First-principles data

CuSnO2 (P4mm) was studied in r2SCAN+D3(BJ), where its density equals 5.609 g/cm3, its mean nearest-neighbor separation equals 2.003 Å, its lattice parameter a equals 3.788 Å, its cell parameter along the c axis equals 4.420 Å and its mean bond length between the Cu site and its 4 nearest neighbours equals 1.928 Å.
tetragonal ZrSnO3 (P4mm, tetragonal) was studied in DFT-r2SCAN, where its density equals 5.916 g/cm3, its mean nearest-neighbor separation equals 2.097 Å, its lattice parameter a equals 4.081 Å, its cell parameter along the c axis equals 4.347 Å and its mean bond length between the Sn site and its 4 nearest neighbours equals 2.428 Å.
hexagonal AuCaGe (P-62m, hexagonal) was studied in DFT-r2SCAN, where its density equals 8.204 g/cm3, its mean nearest-neighbor separation equals 2.806 Å, its lattice parameter a equals 7.023 Å, its cell parameter along the c axis equals 4.402 Å and its mean bond length between the Au site and its 12 nearest neighbours equals 3.083 Å.
Within DFT-PBE, tetragonal CoCu2SiO4 (I-42m, tetragonal) is found to have a density of 5.066 g/cm3, a mean nearest-neighbor separation of 1.811 Å, a lattice parameter a of 4.438 Å, a cell parameter along the c axis of 9.256 Å and a mean bond length between the O site and its 4 nearest neighbours of 1.964 Å.
Within DFT-PBE, YInGa2N4 (Cm) is found to have a density of 6.747 g/cm3, a mean nearest-neighbor separation of 2.112 Å, a lattice parameter a of 10.65 Å, a cell length b of 3.190 Å, a cell parameter along the c axis of 5.815 Å and a lattice parameter β (conventional cell) of 96.05 deg.
Within DFT-PBE, fcc elemental ruthenium is found to have a density of 12.14 g/cm3, a mean nearest-neighbor separation of 2.694 Å, a lattice parameter a of 3.809 Å and a mean bond length between the Ru site and its 12 nearest neighbours of 2.694 Å. In the lab, Ru (hcp, P63/mmc) shows a density of 12.4 g/cm³ (293 K).
Within DFT-PBE, hexagonal InH2Cl (P6/mmm, hexagonal) is found to have a density of 4.057 g/cm3, a mean nearest-neighbor separation of 2.262 Å, a lattice parameter a of 3.737 Å, a cell parameter along the c axis of 5.155 Å and a mean bond length between the In site and its 6 nearest neighbours of 2.157 Å.
Within r2SCAN+rVV10, trigonal AlB3N2As2 (P3m1, trigonal) is found to have a density of 4.112 g/cm3, a mean nearest-neighbor separation of 1.870 Å, a lattice parameter a of 3.100 Å, a cell parameter along the c axis of 11.51 Å and a mean bond length between the Al site and its 3 nearest neighbours of 1.814 Å.
Within DFT-PBE, hexagonal Co4ErSi (P-6m2, hexagonal) is found to have a density of 8.743 g/cm3, a mean nearest-neighbor separation of 2.455 Å, a lattice parameter a of 5.031 Å, a cell parameter along the c axis of 3.735 Å and a mean bond length between the Er site and its 18 nearest neighbours of 3.057 Å.
Al3P5N8 (Pmm2) was studied in rev-vdW-DF2, where its density equals 3.015 g/cm3, its mean nearest-neighbor separation equals 1.744 Å, its lattice parameter a equals 3.417 Å, its cell length b equals 5.898 Å, its cell parameter along the c axis equals 9.506 Å and its mean bond length between the P site and its 3 nearest neighbours equals 1.760 Å.
rhombohedral NbTaNa2O6 (R3, rhombohedral) was studied in DFT-PBE, where its density equals 5.629 g/cm3, its mean nearest-neighbor separation equals 2.026 Å, its lattice parameter a equals 5.544 Å, its cell parameter along the c axis equals 13.82 Å and its mean bond length between the Na site and its 6 nearest neighbours equals 2.522 Å.
Within DFT-PBE, hexagonal Li10CdCa (P6/mmm, hexagonal) is found to have a density of 1.384 g/cm3, a mean nearest-neighbor separation of 2.925 Å, a lattice parameter a of 5.647 Å, a cell parameter along the c axis of 9.638 Å and an average first-shell bond length around the Li site of 2.881 Å.
Within DFT-PBEsol, hexagonal Co6WTa (P-6m2, hexagonal) is found to have a density of 13.09 g/cm3, a mean nearest-neighbor separation of 2.461 Å, a lattice parameter a of 5.080 Å, a cell parameter along the c axis of 4.078 Å and a mean bond length between the W site and its 12 nearest neighbours of 2.540 Å.
Within DFT-PBEsol, TaVC2 (R-3m) is found to have a density of 10.71 g/cm3, a mean nearest-neighbor separation of 2.130 Å, a lattice parameter a of 3.051 Å, a cell parameter along the c axis of 14.76 Å and a mean bond length between the Ta site and its 6 nearest neighbours of 2.187 Å.
Within rev-vdW-DF2, monoclinic Ca3SO6 (P2_1/m, monoclinic) is found to have a density of 3.056 g/cm3, a mean nearest-neighbor separation of 1.866 Å, a lattice parameter a of 6.470 Å, a cell length b of 5.937 Å, a cell parameter along the c axis of 7.158 Å and a lattice parameter β (conventional cell) of 101.1 deg.
Within DFT-PBEsol, SnZr2NbO8 (P-4m2) is found to have a density of 6.505 g/cm3, a mean nearest-neighbor separation of 2.047 Å, a lattice parameter a of 3.571 Å, a cell parameter along the c axis of 10.45 Å and a mean bond length between the Sn site and its 4 nearest neighbours of 2.070 Å.
Within DFT-PBEsol, B2 caesium bromide (+2.4% (110) biaxial strain) is found to have a density of 4.475 g/cm3, a mean nearest-neighbor separation of 3.667 Å, a minimum first-shell coordination distance d_min of Br of 3.667 Å, a largest Br–ligand distance in the first coordination shell of 3.766 Å and a lattice strain Δd/d_0 of the (110) planes of -1.675 %. When unstrained CsBr (Pm-3m) is measured, the density is 4.44 g/cm³ (Tl-activated scintillator).
cubic Sc4ZnMgO8 (F-43m, cubic) (uniaxial [001] strain of +1.2%) was studied in DFT-r2SCAN, where its density equals 3.917 g/cm3, its mean nearest-neighbor separation equals 2.053 Å, its minimum first-shell coordination distance d_min of Sc equals 2.111 Å, its largest Sc–ligand distance in the first coordination shell equals 2.131 Å and its average transverse strain equals -0.395 %.
HfZr2CN2 (C2) (C2 order with 56% unlike pairs) was studied in DFT-PBE, where its density equals 9.025 g/cm3, its mean nearest-neighbor separation equals 2.286 Å, its lattice parameter a equals 5.650 Å, its cell length b equals 9.801 Å, its cell parameter along the c axis equals 5.646 Å and its lattice parameter β (conventional cell) equals 109.3 deg.
rhombohedral InAlBiScO6 (R3, rhombohedral) was studied in DFT-PBE, where its density equals 5.943 g/cm3, its mean nearest-neighbor separation equals 2.049 Å, its lattice parameter a equals 5.512 Å, its cell parameter along the c axis equals 15.66 Å and its mean bond length between the Bi site and its 6 nearest neighbours equals 2.378 Å.
hexagonal disodium selenide (P6_3/mmc, hexagonal) was studied in DFT-PBE, where its density equals 2.925 g/cm3, its mean nearest-neighbor separation equals 2.985 Å, its lattice parameter a equals 4.895 Å, its cell parameter along the c axis equals 6.837 Å and its mean bond length between the Se site and its 3 nearest neighbours equals 2.826 Å. Experimentally, Na2Se (Fm-3m) has a density of 2.63 g/cm³ (283 K).
monoclinic ordered InP0.625As0.375 (Pm, monoclinic) was studied in DFT-PBE, where its density equals 4.886 g/cm3, its mean nearest-neighbor separation equals 2.596 Å, its lattice parameter a equals 6.999 Å, its cell length b equals 8.534 Å, its cell parameter along the c axis equals 7.386 Å and its lattice parameter β (conventional cell) equals 90.01 deg.
tetragonal BiCu4Li2AsO8 (P4mm, tetragonal) was studied in DFT-PBE, where its density equals 5.620 g/cm3, its mean nearest-neighbor separation equals 1.969 Å, its lattice parameter a equals 6.845 Å, its cell parameter along the c axis equals 4.288 Å and its mean bond length between the Cu site and its 4 nearest neighbours equals 1.950 Å.
Ge2Sb2STe4 (R3m) was studied in rev-vdW-DF2, where its density equals 5.913 g/cm3, its mean nearest-neighbor separation equals 2.887 Å, its lattice parameter a equals 4.155 Å, its cell parameter along the c axis equals 52.48 Å and its mean bond length between the Sb site and its 6 nearest neighbours equals 3.083 Å.
Within DFT-PBE, cubic InIr (Pm-3m, cubic) (+3% (001) biaxial strain) is found to have a density of 14.55 g/cm3, a mean nearest-neighbor separation of 2.837 Å, a minimum first-shell coordination distance d_min of Ir of 2.837 Å, a largest Ir–ligand distance in the first coordination shell of 2.837 Å and a lattice strain Δd/d_0 of the (001) planes of -4.382 %.
tetragonal ordered Al0.5In0.5N (P-4m2, tetragonal) was studied in DFT-PBE, where its density equals 5.365 g/cm3, its mean nearest-neighbor separation equals 1.993 Å, its lattice parameter a equals 3.324 Å, its cell parameter along the c axis equals 4.758 Å and its mean bond length between the In site and its 4 nearest neighbours equals 2.164 Å.
Within DFT-PBEsol, trigonal InGa2N3 (P-3m1, trigonal) is found to have a density of 7.841 g/cm3, a mean nearest-neighbor separation of 2.160 Å, a lattice parameter a of 3.087 Å, a cell parameter along the c axis of 7.601 Å and a mean bond length between the Ga site and its 6 nearest neighbours of 2.142 Å.
Within DFT-PBE, tetragonal TaWO4 (P-42_1m, tetragonal) is found to have a density of 10.11 g/cm3, a mean nearest-neighbor separation of 2.011 Å, a lattice parameter a of 4.970 Å, a cell parameter along the c axis of 5.700 Å and a mean bond length between the Ta site and its 6 nearest neighbours of 2.077 Å.
Within DFT-PBE, orthorhombic Mn2Pb2PAs (Pmm2, orthorhombic) is found to have a density of 8.279 g/cm3, a mean nearest-neighbor separation of 2.656 Å, a lattice parameter a of 4.070 Å, a cell length b of 4.073 Å and a mean bond length between the Pb site and its 13 nearest neighbours of 3.427 Å.
Within DFT-PBEsol, cubic In3BP4 (P-43m, cubic) is found to have a density of 4.697 g/cm3, a mean nearest-neighbor separation of 2.229 Å, a lattice parameter a of 5.533 Å and a mean bond length between the B site and its 4 nearest neighbours of 2.046 Å.
TaSbSe5 (I4mm) was studied in DFT-PBEsol, where its density equals 3.707 g/cm3, its mean nearest-neighbor separation equals 2.488 Å, its lattice parameter a equals 6.500 Å, its cell parameter along the c axis equals 14.79 Å and its mean bond length between the Se site and its 2 nearest neighbours equals 2.625 Å.
tetragonal AlRu2Ti (P4/mmm, tetragonal) was studied in DFT-PBE, where its density equals 8.149 g/cm3, its mean nearest-neighbor separation equals 2.631 Å, its lattice parameter a equals 3.052 Å, its cell parameter along the c axis equals 6.058 Å and its mean bond length between the Ti site and its 8 nearest neighbours equals 2.648 Å.